Computed values

Formula  Symmetry  System  Method  Remark  Formation energy [eV per atom]
Ni2AlP  P21/c  -  DFT (PBEsol)  -  -0.62
SnB2O3F2  P31m  -  optB88-vdW  doubtful: it includes the strain energy of another functional's geometry  -2.57
TiNbPd14  Cmmm, no. 65  -  HSE06 hybrid DFT  -  -0.44
Pb4CdS5  Immm, no. 71  -  vdW-DF3-opt1  doubtful: it includes the strain energy of another functional's geometry  -0.65
Hf3S  I-4, no. 82  -  optPBE-vdW  -  -0.72
Sr2Sn2ZnCdSb4  Cm, no. 8  -  DFT (PBEsol)  -  -0.42
CdHgZn6Te3Se5  Cm, no. 8  -  DFT (PBEsol)  -  -0.46
IrRhNi2Al4  P4/mmm, no. 123  -  PET-OMat-S (machine-learned potential)  -  -0.82
Y2Ni2Se  R-3m, no. 166  -  HSE06 hybrid DFT  doubtful: it includes the strain energy of another functional's geometry  -1.06
TiNb3Al12  Im-3m, no. 229  -  HSE06 hybrid DFT  doubtful: it includes the strain energy of another functional's geometry  -0.34
Ga3Al3N5Sb  P3m1, no. 156  -  HSE06 hybrid DFT  doubtful: it includes the strain energy of another functional's geometry  -0.89
Ta3NbC5  Cm, no. 8  -  mBEEF  doubtful: it includes the strain energy of another functional's geometry  -0.11
InAlSeS  Cm, no. 8  -  MS2  doubtful: it includes the strain energy of another functional's geometry  -0.77
Mg4HfAg5  P4/mmm, no. 123  -  BEEF-vdW  doubtful: it includes the strain energy of another functional's geometry  -0.14
Sn5Si3Ge2  Cm, no. 8  -  SevenNet-0 (machine-learned potential)  -  0.10
Hf5TaFe4  P4/mmm, no. 123  -  PET-OMat-S (machine-learned potential)  -  -0.24
Mo3S5Te  Cm, no. 8  2D form, 1-layer slab  r2SCAN-L  doubtful: it includes the strain energy of another functional's geometry  -0.83
FePt3Ni4  Immm, no. 71  -  r2SCAN+rVV10  doubtful: it includes the strain energy of another functional's geometry  -0.17
Sc5S6  C2/m, no. 12  -  DFT (PBEsol)  -  -2.07
RbKLiAs  P21/m  -  WC  doubtful: it includes the strain energy of another functional's geometry  -0.44
Y6Ga6Se2S  C2/m, no. 12  -  DFT (PBEsol)  -  -1.24
LaHfAs2  R-3m  -  r2SCAN meta-GGA  -  -1.49
YScN2  I41/amd, no. 141  -  PET-OMAD-S+D3(BJ) (machine-learned potential)  -  -2.06
MgPdAuZn  F-43m, no. 216  -  DFT (PBEsol)  -  -0.53